Calculated properties

Compound & Symmetry & Functional & Hill-averaged shear modulus GH [GPa] & E_VRH [GPa] & C11 [GPa] & C12 [GPa] & C44 [GPa] & Voigt-Reuss-Hill Poisson ratio ν_VRH \\
\hline
La₂AuGe & Fm-3m, #225 & PET-OMat-S (machine-learned potential) & 17.75 & 48.46 & 85.43 & 47.06 & 16.85 & 0.365 \\